Computed values

Within HSE06+D3(BJ), a neutral Ta vacancy (V_Ta) in HfTa2SnSe8 (space group P2/m, #10) (36-atom cell, from the pure elements) (remark: doubtful: it includes the strain energy of another functional's geometry) is found to have an energy of formation of 4.08 eV.
A neutral Se vacancy (V_Se) (next to 5 Pb and 1 Sn) in Pb3SnSe4 (space group I4/mmm, #139) (32-atom cell, from the pure elements) was studied in r2SCAN, where its energy of formation equals 2.41 eV.
Within HSE06, a neutral Mo-on-Nb antisite defect (Mo_Nb) (site 1 of 4) in Nb7Mo (space group P4/mmm, #123) (32-atom cell, Mo-rich) (remark: doubtful: it includes the strain energy of another functional's geometry) is found to have an energy of formation of -0.19 eV.
Within MACE-MPA-0 (machine-learned potential), a neutral Al-on-In antisite defect (Al_In) (site 1 of 5) in In5AlPSb5 (space group P1, #1) (36-atom cell, from the pure elements) is found to have an energy of formation of -0.19 eV.
Within PBEsol, a neutral Ga-on-Ca antisite in CaCoGa4 (space group Pmma) (24-atom cell, from the pure elements) is found to have an energy of formation of 1.95 eV.
A neutral Ge-on-Ni antisite in LaNiRuGe2 (space group I-4m2) (25-atom cell, from the pure elements) was studied in vdW-DF2 (remark: doubtful: it includes the strain energy of another functional's geometry), where its energy of formation equals 2.36 eV.
A neutral Ge vacancy (V_Ge) in Co2AlGe (space group P4/mmm, #123) (32-atom cell, from the pure elements) was studied in r2SCAN, where its energy of formation equals 1.33 eV.
A neutral O vacancy (V_O) in Sr2TiTaO6 (space group Fm-3m, #225) (30-atom cell, from the pure elements) was studied in PBEsol, where its energy of formation equals 6.45 eV.
Within PET-OMat-S (machine-learned potential), a neutral Se vacancy (V_Se) (3-fold site) in SrCuMnSe3 (space group Cmcm, #63) (36-atom cell, from the pure elements) is found to have an energy of formation of 0.82 eV.
A neutral O vacancy (V_O) (site 3 of 4) in LiFeW2O8 (space group C2/c, #15) (48-atom cell, from the pure elements) was studied in r2SCAN+rVV10 (remark: not the ground state; doubtful: it includes the strain energy of another functional's geometry), where its energy of formation equals 4.15 eV.
A neutral As vacancy (V_As) (site 2 of 4) in MgPd4As2 (space group P1, #1) (28-atom cell, from the pure elements) was studied in HSE06 (remark: doubtful: it includes the strain energy of another functional's geometry), where its energy of formation equals 1.48 eV.
Within HSE06, a neutral Ta-on-Nb antisite in TaNbSi3C5 (space group P3m1) (40-atom cell, from the pure elements) (remark: doubtful: it includes the strain energy of another functional's geometry) is found to have an energy of formation of -0.17 eV.